[DFT-r2SCAN] La4O4Se3 (space group Amm2): r2SCAN-calculated ε_inf = 7.27